Simulation summary

initially bare amorphous HfO2, after replacing 7.5 O per nm² by 2 Cl each, removal of one surface atom as HfCl4(g), 1.20 nm² cell | RPBE//r2SCAN+rVV10 (remark: not checked against measurements; a rebuilt layer, which a real surface needn't reach; an upper bound; one patch of a glass that a learned potential made; the slab may be too thin) | removal energy at the easiest site found, with any ligands taken from the surface: 0.00 eV
AlN(0001) with 0.75 ML NH2 and 0.25 ML NH3 on the surface Al atoms, after the reaction N-H* + MoCl5 → N-MoCl4* + HCl, reaction MoCl4* + H2 → MoHCl3* + HCl, 1.00 nm² cell | r2SCAN+rVV10 (remark: the polar slab has an unscreened field; the precursor's own reaction is doubtful) | qB(reacting Mo, TS) from Bader charge analysis: 1.99 e | qB(reacting Cl, TS) from Bader charge analysis: -0.73 e
Pd2Si (space group P-62m), free-standing 0.56 nm diameter [0001] nanowire, 6 atoms per repeat, as Pd4Si2, 300 K, current along the wire | RPBE on rescaled r2SCAN geometries (remark: not checked against measurements; partly reconstructed from the ideal cut) | ballistic conductance at E − EF = -0.2 eV: 3.93 G₀ | ballistic conductance at E − EF = -0.1 eV: 4.00 G₀ | ballistic conductance at E − EF = +0.1 eV: 4.96 G₀ | ballistic conductance at E − EF = +0.2 eV: 5.02 G₀
decomposition of adsorbed Ru(PF3)2 to adsorbed Ru(PF3) and adsorbed PF3 on the Ru(0001) surface | harmonic transition-state theory on rev-vdW-DF2 (remark: this method missed its lab check on barriers; a bond is so stretched that an adsorbate may be little more than its pieces; a ligand is bound by another atom than usual; an earlier saddle may be higher) | log10 of the reverse rate constant in s⁻¹ at 300 °C, per site at unit coverages: 4.0
reaction Rh(acac)(cod)* → Rh(acac)* + cod* on Rh(111) precovered with 3.8 NH per nm², 1.57 nm² cell, acac: acetylacetonate, cod: 1,5-cyclooctadiene | harmonic transition-state theory on optB88-vdW//rev-vdW-DF2 (remark: the same calculation in rev-vdW-DF2 missed its lab check on clean surfaces' barriers; DFT didn't follow the whole path; may be too fast, as any rise to the separated fragments isn't counted) | log₁₀ of the forward rate constant kf (s⁻¹) at 200 °C: -7.2 | log₁₀ of the forward rate constant kf (s⁻¹) at 300 °C: -3.4 | log₁₀ of the forward rate constant kf (s⁻¹) at 400 °C: -0.7 | base-10 logarithm of the reaction probability per incident gas molecule at 300 °C, if not blocked by the layer: -5.9
CHNH adsorbed on Si-terminated Mo3Si(110) | rev-vdW-DF2 | net Bader charge of the adsorbate: -1.39 e | work function change upon adsorption at one adsorbate per 1.35 nm²: -0.36 eV | harmonic ν_max of the adsorbate: 3341 cm⁻¹
the gas-phase ligand exchange ZrF4 + SiH2Cl2 → ZrClF3 + SiH2ClF | CCSD(T)//ωB97X-D3(BJ) (remark: not checked against measurements; its basis overbinds saddles with such heavy atoms, so the barrier is probably too low) | Δ‡H at 298 K (singlet PES, referenced to separated reactants): 30.3 kJ mol⁻¹
aluminum-doped monoclinic Hf0.5Zr0.5O2, S.G. P21/c, 6.25% cation-site doping, O-site vacancies 1.56% compensating and 3.12% uncompensated, stress-free, one quasi-random Hf15Zr15Al2O61 cell | DFT-LDA (remark: not checked against measurements) | energy above the polar orthorhombic phase (Pca2_1): -10.2 meV per formula unit
SiBr2 adsorbed on Si-terminated ZrSi2(021) (axes c < a < b) | rev-vdW-DF2 (remark: some starts fell apart, so it may be short-lived) | minimum Si(ads)-Si(surf) bond distance: 2.40 Å | d(Si_ads–Zr_surf), shortest: 3.28 Å | longest intra-adsorbate Br-Si bond length: 2.30 Å
isolated Ru adatom on a pseudomorphic Zn monolayer on Cu(111) | GGA-PBEsol (remark: the same calculation in r2SCAN+rVV10 missed its lab check on metal adatoms; the adatom is metastable, as it's lower once it enters or rearranges the surface; functionals disagree on its spin; the added element's arrangement is assumed) | adatom adsorption energy, E_ads = E(slab+atom) − E(slab) − E(atom): -4.874 eV
TiSi growth by thermal ALD from sequential pulses of TiCl4 and SiH4 on Si-terminated TiSi(210) (indexed with b < c < a), doses: 10 Pa for 2 s then 100 Pa for 10 s, with 5 s purges | a mean-field microkinetic model on rev-vdW-DF2 (worse than guessing on published processes) (remark: this model missed its lab check; some by-products' volatility is assumed; self-limited growth, off the film's composition) | net growth per cycle of silicon at a deposition temperature of 400 °C: 0.33 atoms/nm² | net growth per cycle of titanium at a deposition temperature of 400 °C: 0.17 atoms/nm²
alpha-quartz SiO2 (space group P3221), interstitial O, charge 0 | r²SCAN (remark: such values missed their lab check; the frozen core may make Si's shifts 10 to 20% too large) | Si 2p XPS binding energy shift from the pristine host (initial-state approximation, one atom 1.7 Å away from the defect center): -0.06 eV | Si 2p XPS binding energy shift from the pristine host (initial-state approximation, one atom 2.5 Å away from the defect center): 0.02 eV | Si 2p XPS binding energy shift from the pristine host (initial-state approximation, one atom 3.4 Å away from the defect center): -0.07 eV | Si 2p XPS binding energy shift from the pristine host (initial-state approximation, one atom 3.6 Å away from the defect center): 0.02 eV | Si 2p XPS binding energy shift from the pristine host (initial-state approximation, one atom 4.3 Å away from the defect center): 0.10 eV
SiGe (F-43m) with Ga on 3.12% of the Ge sites (7.3×10²⁰ cm⁻³), ordered alloy, periodic array of neutral dopants, at the undoped r2SCAN lattice, no spin-orbit coupling | TASK on r2SCAN geometries (remark: the same calculation in HSE06 missed its lab check) | calculated host band gap change from the same number of free holes alone (jellium countercharge, no dopant atoms): 0.018 eV | hole optical effective mass (undoped host, same hole concentration, jellium background): 0.294 m_e | unscreened plasma energy of the undoped host at the same hole concentration with a jellium background: 1.85 eV
Si–N bond cleavage by aqueous H2PO4⁻ in the silicon nitride cluster model Si(NH2)3-NH2, 3 further explicit waters, etchant at 1 mol/L, associative path | r2SCAN-D4/SMD//B3LYP-D4 (remark: this method missed its lab check) | Gibbs free energy of the reactant complex relative to the separated reactants at 25 °C: -1.8 kJ mol⁻¹ | ΔG‡(TS1) vs. separated reactants (Si–O formation, 25 °C): 25.1 kJ mol⁻¹ | Gibbs free energy of the first intermediate (adduct) relative to the separated reactants at 25 °C: -25.3 kJ mol⁻¹ | free energy of intermediate 2 (an adduct) with respect to the isolated reactants at 25 °C: -27.1 kJ mol⁻¹ | relative free energy of TS2 at 25 °C (Si-N cleavage, separated reactants taken as zero): -17.3 kJ mol⁻¹ | Gibbs energy ΔG of the post-reactive complex relative to the reactants at infinite separation (25 °C): -98.2 kJ mol⁻¹
N_O in amorphous In-Ga-Zn-O (In:Ga:Zn = 2:2:1), at an O site originally bonded to Ga at 1.86 Å, In at 2.09 Å, In at 2.23 Å, Fermi level at the conduction band minimum, against ½N2 and ½O2 | r²SCAN (remark: a learned potential made the glass; not checked against measurements, and a related check on crystals missed; one site in one model; includes a lasting rearrangement of the glass) | formation energy of the defect in the +1 charge state: 5.50 eV
Co(CH2CHCH2)(CO)2* → Co(CH2CHCH2)(CO)* + CO* on Co/Si-terminated CoSi(100) | rev-vdW-DF2 (remark: this method missed its lab check; the barrier may be too low, as DFT didn't follow the whole path) | activation energy (Ea) relative to the adsorbed reactant state: 0.22 eV